orthorhombic B2Mn5NiO10 in Pmc21; r2SCAN+U; number of electrons in occupied 2p states per O atom: 5.1; centroid of the occupied O 2p PDOS (E_VBM = 0): -4.66 eV
orthorhombic Ni4O6Zn in Cmcm; r2SCAN+U; number of electrons in occupied 3d states per Zn atom: 9.9; occupied Zn 3d band centre relative to EF: -5.15 eV; number of electrons in occupied 3d states per Ni atom: 8.1; occupied Ni 3d band centre relative to EF: -3.36 eV; number of electrons in occupied 2p states per O atom: 5.1; occupied O 2p band centre relative to EF: -3.64 eV
monoclinic O4SbY in P21/c; r²SCAN; number of electrons in occupied 4d states per Y atom: 1.1; centroid of the occupied Y 4d PDOS (E_VBM = 0): -2.26 eV; number of electrons in occupied 5s states per Sb atom: 0.7; centroid of the occupied Sb 5s PDOS (E_VBM = 0): -7.76 eV; number of electrons in occupied 5p states per Sb atom: 1.1; centroid of the occupied Sb 5p PDOS (E_VBM = 0): -4.36 eV
tetragonal AuPdV in I4mm; r²SCAN; number of electrons in occupied 3d states per V atom: 3.8; occupied V 3d band centre relative to EF: -1.57 eV; number of electrons in occupied 4d states per Pd atom: 9.3; occupied Pd 4d band centre relative to EF: -3.07 eV; number of electrons in occupied 5d states per Au atom: 9.6; occupied Au 5d band centre relative to EF: -4.93 eV
triclinic Cl8K3Pb2 in P-1; r2SCAN+rVV10; number of electrons in occupied 3p states per K atom: 6.0; centroid of the occupied K 3p PDOS (E_VBM = 0): -11.90 eV; number of electrons in occupied 6s states per Pb atom: 1.8; centroid of the occupied Pb 6s PDOS (E_VBM = 0): -6.32 eV; number of electrons in occupied 6p states per Pb atom: 1.3; number of electrons in occupied 3p states per Cl atom: 5.6
orthorhombic BaLaO6SrW in P222; r2SCAN+U; number of electrons in occupied 5p states per Ba atom: 5.9; centroid of the occupied Ba 5p PDOS (E_VBM = 0): -13.21 eV; number of electrons in occupied 5d states per La atom: 1.3; centroid of the occupied La 5d PDOS (E_VBM = 0): -4.51 eV; number of electrons in occupied 4f states per La atom: 0.3; centroid of the occupied La 4f PDOS (E_VBM = 0): -3.54 eV
orthorhombic B24Mo10U5 in Pmmn; r²SCAN; number of electrons in occupied 6d states per U atom: 2.7; occupied U 6d band centre relative to EF: -4.22 eV; number of electrons in occupied 5f states per U atom: 2.9; occupied U 5f band centre relative to EF: -0.98 eV; number of electrons in occupied 4d states per Mo atom: 5.1; occupied Mo 4d band centre relative to EF: -3.45 eV
HoNiSi2 in Cmcm; r²SCAN; number of electrons in occupied 5d states per Ho atom: 2.4; occupied Ho 5d band centre relative to EF: -3.06 eV; number of electrons in occupied 3d states per Ni atom: 8.9; occupied Ni 3d band centre relative to EF: -2.73 eV; number of electrons in occupied 3p states per Si atom: 2.9; occupied Si 3p band centre relative to EF: -3.90 eV
trigonal Al2Ni2Se5 in P-3m1; r2SCAN+rVV10; number of electrons in occupied 3d states per Ni atom: 8.6; centroid of the occupied Ni 3d PDOS (E_VBM = 0): -2.45 eV; number of electrons in occupied 3p states per Al atom: 1.7; number of electrons in occupied 4p states per Se atom: 4.7; centroid of the occupied Se 4p PDOS (E_VBM = 0): -3.86 eV
orthorhombic Ba5O2P2 in Fmmm; r2SCAN+rVV10; number of electrons in occupied 5p states per Ba atom: 5.9; centroid of the occupied Ba 5p PDOS (E_VBM = 0): -12.84 eV; number of electrons in occupied 3p states per P atom: 4.8; centroid of the occupied P 3p PDOS (E_VBM = 0): -0.80 eV; number of electrons in occupied 2p states per O atom: 5.3; centroid of the occupied O 2p PDOS (E_VBM = 0): -2.62 eV
tetragonal Ca5GePt2 in I4/mcm; r²SCAN; number of electrons in occupied 5d states per Pt atom: 9.5; occupied Pt 5d band centre relative to EF: -3.22 eV; number of electrons in occupied 4s states per Ge atom: 1.8; occupied Ge 4s band centre relative to EF: -8.03 eV; number of electrons in occupied 4p states per Ge atom: 4.2; occupied Ge 4p band centre relative to EF: -1.66 eV
monoclinic lanthanum tantalum oxynitride in P21/c; r²SCAN; number of electrons in occupied 2p states per O atom: 4.9; centroid of the occupied O 2p PDOS (E_VBM = 0): -3.83 eV; number of electrons in occupied 2p states per N atom: 4.1; centroid of the occupied N 2p PDOS (E_VBM = 0): -2.46 eV
Sc4In5Al2 in P2/m; r²SCAN; number of electrons in occupied 3d states per Sc atom: 1.9; occupied Sc 3d band centre relative to EF: -1.47 eV; number of electrons in occupied 5s states per In atom: 1.1; occupied In 5s band centre relative to EF: -5.75 eV; number of electrons in occupied 5p states per In atom: 2.2; occupied In 5p band centre relative to EF: -2.78 eV
monoclinic Cr2Se6Tl3U in C2/m; r2SCAN+rVV10; number of electrons in occupied 6s states per Tl atom: 1.8; occupied Tl 6s band centre relative to EF: -5.62 eV; number of electrons in occupied 6p states per Tl atom: 1.0; number of electrons in occupied 3d states per Cr atom: 4.7; occupied Cr 3d band centre relative to EF: -2.62 eV; number of electrons in occupied 6d states per U atom: 2.3
La3Zn2Ge4 in C2/m; r²SCAN; number of electrons in occupied 5d states per La atom: 2.3; occupied La 5d band centre relative to EF: -2.10 eV; number of electrons in occupied 4f states per La atom: 0.1; occupied La 4f band centre relative to EF: -1.87 eV; number of electrons in occupied 3d states per Zn atom: 9.9; occupied Zn 3d band centre relative to EF: -7.85 eV
monoclinic BaN in C2/m; r2SCAN+rVV10; number of electrons in occupied 5p states per Ba atom: 5.9; occupied Ba 5p band centre relative to EF: -13.81 eV; number of electrons in occupied 2p states per N atom: 3.8; occupied N 2p band centre relative to EF: -4.52 eV
Rb8Rh3O8 in C2/m; r2SCAN+rVV10; number of electrons in occupied 4p states per Rb atom: 6.0; occupied Rb 4p band centre relative to EF: -11.27 eV; number of electrons in occupied 4d states per Rh atom: 7.4; occupied Rh 4d band centre relative to EF: -2.84 eV; number of electrons in occupied 2p states per O atom: 5.0; occupied O 2p band centre relative to EF: -3.62 eV
hexagonal Au2Ga2HfLa in P-6m2; r²SCAN; number of electrons in occupied 5d states per Au atom: 9.5; occupied Au 5d band centre relative to EF: -5.41 eV; number of electrons in occupied 4s states per Ga atom: 1.2; occupied Ga 4s band centre relative to EF: -6.80 eV; number of electrons in occupied 4p states per Ga atom: 2.5; occupied Ga 4p band centre relative to EF: -2.85 eV
orthorhombic Ca3GeTe4 in Pmn21; r2SCAN+rVV10; number of electrons in occupied 4s states per Ge atom: 1.9; centroid of the occupied Ge 4s PDOS (E_VBM = 0): -6.66 eV; number of electrons in occupied 4p states per Ge atom: 2.1; number of electrons in occupied 5s states per Te atom: 1.8; centroid of the occupied Te 5s PDOS (E_VBM = 0): -10.25 eV; number of electrons in occupied 5p states per Te atom: 5.1
NaBS2O8 in P2/c; r²SCAN; number of electrons in occupied 2p states per B atom: 1.1; centroid of the occupied B 2p PDOS (E_VBM = 0): -7.49 eV; number of electrons in occupied 3p states per S atom: 1.3; centroid of the occupied S 3p PDOS (E_VBM = 0): -6.38 eV; number of electrons in occupied 2p states per O atom: 4.8; centroid of the occupied O 2p PDOS (E_VBM = 0): -2.94 eV
triclinic C20H36N4O4P2S4 in P-1; r2SCAN+rVV10; number of electrons in occupied 2p states per C atom: 2.8; centroid of the occupied C 2p PDOS (E_VBM = 0): -5.26 eV; number of electrons in occupied 1s states per H atom: 0.6; centroid of the occupied H 1s PDOS (E_VBM = 0): -5.52 eV; number of electrons in occupied 3p states per P atom: 1.5; centroid of the occupied P 3p PDOS (E_VBM = 0): -6.76 eV
Mo3SeCl7 in P3m1; r2SCAN+U+rVV10; number of electrons in occupied 4d states per Mo atom: 4.6; centroid of the occupied Mo 4d PDOS (E_VBM = 0): -2.86 eV; number of electrons in occupied 4p states per Se atom: 4.4; centroid of the occupied Se 4p PDOS (E_VBM = 0): -1.71 eV; number of electrons in occupied 3p states per Cl atom: 5.4; centroid of the occupied Cl 3p PDOS (E_VBM = 0): -3.12 eV
triclinic C20H24CdCl2N8 in P-1; r2SCAN+rVV10; number of electrons in occupied 4d states per Cd atom: 10; centroid of the occupied Cd 4d PDOS (E_VBM = 0): -7.00 eV; number of electrons in occupied 2p states per C atom: 2.8; centroid of the occupied C 2p PDOS (E_VBM = 0): -5.49 eV; number of electrons in occupied 2p states per N atom: 3.9; centroid of the occupied N 2p PDOS (E_VBM = 0): -5.10 eV
orthorhombic Nb2RhZn in Pmmm; r²SCAN; number of electrons in occupied 4d states per Nb atom: 4.4; occupied Nb 4d band centre relative to EF: -2.21 eV; number of electrons in occupied 4d states per Rh atom: 8.3; occupied Rh 4d band centre relative to EF: -2.98 eV; number of electrons in occupied 3d states per Zn atom: 9.9; occupied Zn 3d band centre relative to EF: -7.32 eV
tetragonal CaLaPtSr2 in P4/mmm; r²SCAN; number of electrons in occupied 5d states per La atom: 2.4; occupied La 5d band centre relative to EF: -1.64 eV; number of electrons in occupied 4f states per La atom: 0.2; occupied La 4f band centre relative to EF: -2.65 eV; number of electrons in occupied 5d states per Pt atom: 9.2; occupied Pt 5d band centre relative to EF: -3.59 eV
monoclinic Au2Cu2Pd2Pt in C2/m; r²SCAN; number of electrons in occupied 4d states per Pd atom: 9.4; occupied Pd 4d band centre relative to EF: -2.59 eV; number of electrons in occupied 5d states per Pt atom: 9.1; occupied Pt 5d band centre relative to EF: -2.78 eV; number of electrons in occupied 3d states per Cu atom: 9.8; occupied Cu 3d band centre relative to EF: -2.19 eV
orthorhombic Mn3RuTi4 in Pmmm; r²SCAN; number of electrons in occupied 3d states per Ti atom: 2.9; occupied Ti 3d band centre relative to EF: -1.91 eV; number of electrons in occupied 3d states per Mn atom: 5.9; occupied Mn 3d band centre relative to EF: -1.92 eV; number of electrons in occupied 4d states per Ru atom: 7.4; occupied Ru 4d band centre relative to EF: -2.87 eV
trigonal Cl6InNaPa in P-31c; r2SCAN+rVV10; number of electrons in occupied 3p states per Cl atom: 5.4; centroid of the occupied Cl 3p PDOS (E_VBM = 0): -4.12 eV
Y3Mg3CuZnGa in P-6; r²SCAN; number of electrons in occupied 4d states per Y atom: 2.4; occupied Y 4d band centre relative to EF: -1.37 eV; number of electrons in occupied 3d states per Cu atom: 9.8; occupied Cu 3d band centre relative to EF: -3.03 eV; number of electrons in occupied 3d states per Zn atom: 9.9; occupied Zn 3d band centre relative to EF: -7.04 eV
triclinic C13H9CuN3O3S2 in P-1; r2SCAN+rVV10; number of electrons in occupied 3d states per Cu atom: 9.3; centroid of the occupied Cu 3d PDOS (E_VBM = 0): -2.58 eV; number of electrons in occupied 2p states per C atom: 2.7; centroid of the occupied C 2p PDOS (E_VBM = 0): -5.17 eV; number of electrons in occupied 2p states per O atom: 4.9; centroid of the occupied O 2p PDOS (E_VBM = 0): -3.45 eV
cubic F6InNiTl2 in Fm-3m; r2SCAN+U; number of electrons in occupied 6s states per Tl atom: 1.8; centroid of the occupied Tl 6s PDOS (E_VBM = 0): -5.38 eV; number of electrons in occupied 6p states per Tl atom: 0.5; centroid of the occupied Tl 6p PDOS (E_VBM = 0): -5.91 eV; number of electrons in occupied 3d states per Ni atom: 8.2; centroid of the occupied Ni 3d PDOS (E_VBM = 0): -4.62 eV
monoclinic FITl in P21/c; r2SCAN+rVV10; number of electrons in occupied 6s states per Tl atom: 1.9; centroid of the occupied Tl 6s PDOS (E_VBM = 0): -2.99 eV; number of electrons in occupied 6p states per Tl atom: 0.6; centroid of the occupied Tl 6p PDOS (E_VBM = 0): -2.80 eV; number of electrons in occupied 5p states per I atom: 4.8; centroid of the occupied I 5p PDOS (E_VBM = 0): -1.84 eV